* surface reaction HF_ad → F_ad + H_ad on the Ni termination of δ-Ni2Si(100) (unit cell with b < a < c): r2SCAN+rVV10//rev-vdW-DF2 (remark: not checked against measurements) ΔE of reaction with adsorbates at infinite separation -0.85 eV
* GeH4 in solid form, crystalline molecular solid of P212121 symmetry, 4 formula units per primitive unit cell: rev-vdW-DF2 (remark: this method missed its lab check on differences between like compounds) zero-point energy change on sublimation -2.6 kJ/mol
* polar orthorhombic (Pca21) Hf0.5Zr0.5O2 with Sb on 18.8% of the cation sites and compensating vacancies on 4.69% of the O sites, 0 GPa, Hf13Zr13Sb6O61 quasirandom supercell, single configuration: r2SCAN+rVV10 (remark: not checked against measurements; uncertain, as one strain is very soft) bulk modulus (Voigt–Reuss–Hill average) 166 GPa, GH 84 GPa
* In-Ga-Zn oxide (amorphous, 5:1:3 metal atomic ratio), O atom (bonded to 3 In; 3.19 Å from the defect) at interstitial H (charge -1; as a hydroxyl; nearest metals Zn at 2.4 Å, Ga at 2.5 Å, In at 2.6 Å, In at 2.7 Å and In at 2.8 Å): r2SCAN meta-GGA (remark: such values missed their lab check; a learned potential made the glass; metals trap two of the electrons, and in HSE06 such forms are almost never as stable as charge +1) oxygen-17 quadrupolar coupling C_Q 5.39 MHz, η (EFG) 0.58
* SiHF2* → SiF2* + H* on the Si-terminated TaSi2(10-12) surface: harmonic transition-state theory on r2SCAN+rVV10//rev-vdW-DF2 (remark: the same calculation in rev-vdW-DF2 missed its lab check on barriers) log10 of the rate constant of the forward reaction in s⁻¹ at 200 °C 10.7, log10 of the rate constant of the forward reaction in s⁻¹ at 300 °C 11.2, log10 of the rate constant of the forward reaction in s⁻¹ at 400 °C 11.5, log10 kb (s⁻¹ per site, unit coverages) at 300 °C 9.4
* an O vacancy near the interface of SiO2 on Si(111), 2.5 Å into the amorphous SiO2 from interface 2, at a site bonded to 2 Si: HSE06 hybrid DFT (remark: one site in one model; a lower state of another sort isn't counted; this method missed its lab check) effective U for charge state +1 -3.28 eV
* HfN (Fm-3m, cubic), cleavage fracture on (110) planes, interlayer spacing 1.60 Å at the cut, mixed Hf/N termination on both faces: r2SCAN meta-GGA (remark: r2SCAN probably overstates the clean faces' magnetism) traction at a rigid opening displacement of 0.15 Å 23.9 GPa, traction at a rigid opening displacement of 0.3 Å 37.2 GPa, traction at a rigid opening displacement of 0.45 Å 43.0 GPa, traction at a rigid opening displacement of 0.55 Å 43.9 GPa, traction at a rigid opening displacement of 0.6 Å 43.7 GPa, traction at a rigid opening displacement of 0.8 Å 40.2 GPa
* In-Ga-Zn oxide (amorphous, 3:1:2 metal atomic ratio), In atom (bonded to 5 O; to 6 O without the defect; 2.27 Å from the defect) at an O vacancy (charge +2; the missing O was bonded to 2 In and 2 Zn; nearest metals Zn at 1.9 Å, In at 2.2 Å, In at 2.3 Å, Zn at 2.5 Å and In at 3.6 Å): LAK on r2SCAN geometries (remark: such values missed their lab check, which had only other elements; a learned potential made the glass) ¹¹⁵In nuclear quadrupole coupling constant (C_Q) 163 MHz
* the gas-phase dissociative electron attachment e⁻ + MoCl3(OMe) → MoCl2(OMe)⁻ + Cl: r2SCAN-D4//ωB97X-D3(BJ) (remark: not checked against measurements) thermochemical reaction threshold ΔE(0 K) 2.01 eV
* wurtzite ZnO, Ag replacing Zn, charge 0, spin 1/2, about C3v symmetry, nucleus: O with 4 Zn at 1.98 to 2.00 Å, 3.17 Å from the atom with the most spin: r2SCAN on HSE06 geometries (remark: in a test radical the isotropic part was over 25% off the all-electron value) isotropic part of the ¹⁷O hyperfine tensor -4.82 MHz, ¹⁷O dipolar hyperfine coupling T (A∥ = a_iso + 2T) -0.54 MHz
* α-quartz SiO2(0001) with 9.7 F per nm², band of the Si-F stretch of F bonded to Si (the higher in wavenumber of 2 such; one mode per cell), 1.4 nm² surface cell: DFT (PBEsol) (remark: such values missed their lab check in r2SCAN+rVV10) vibrational frequency in the harmonic approximation 978 cm^-1
* clean Si-Co-Si trilayer-terminated CoSi2(111), C atom (bonded to 2 H, C and S) of intact adsorbed BuSH, adsorbed at a surface density of 0.91 × 10¹⁴ per cm²: PBEsol ΔSCF on r2SCAN+rVV10 geometries (remark: its lab check passed, but had no case like this) C 1s BE (vs. EF, one-point calibration to experiment) 284.77 eV
* gaseous RuFCl2, name: dichlorofluororuthenium: binary-encounter-Bethe (BEB) theory on Hartree-Fock orbitals with an ωB97M-V threshold (remark: not checked against measurements; Hartree-Fock's electronic state may differ from DFT's) Maxwellian EII rate coefficient at kT_e = 2 eV 1.3e-16 m³/s, Maxwellian EII rate coefficient at kT_e = 3 eV 1.4e-15 m³/s, Maxwellian EII rate coefficient at kT_e = 5 eV 1.1e-14 m³/s, Maxwellian EII rate coefficient at kT_e = 10 eV 6.5e-14 m³/s
* non-crystalline InGaZnO4 carrying 6.9 OH per nm² of surface, Cl atom (bonded to Ti, and to In of the surface) of intact adsorbed TiCl4, adsorbed at a surface density of 0.86 × 10¹⁴ per cm²: HSE06 ΔSCF on r2SCAN+rVV10 geometries (remark: its lab check passed, but had no case like this; one small patch, and a learned potential made the glass; the surface is metastable, as it has a lower form; a bond of the surface opens) Cl 2p3/2 XPS binding energy referred to the vacuum level of the surface before adsorption and calibrated to a single measured peak 204.03 eV
* SiI2CH3(a) → SiICH3(a) + I(a) on the Si-terminated (111) face of TiSi2, Strukturbericht C54: harmonic transition-state theory on RPBE//rev-vdW-DF2 log10 of the rate constant of the forward reaction in s⁻¹ at 200 °C 12.3, log10 of the rate constant of the forward reaction in s⁻¹ at 300 °C 12.4, log10 of the rate constant of the forward reaction in s⁻¹ at 400 °C 12.5, log10 kb (s⁻¹ per site, unit coverages) at 300 °C 10.1
* sapphire (Al2O3), H–H complex (H_i–H_i), charge 0, Ci symmetry, local vibrational mode: the highest of 5, mainly a stretch of H-H: r2SCAN meta-GGA kinetic energy distribution (KED) fraction for one of the two H atoms in the defect 0.50, modal KE fraction on the other defect H 0.50, tilt of the oscillation direction away from the c-axis for the other H atom of the defect complex 88 degrees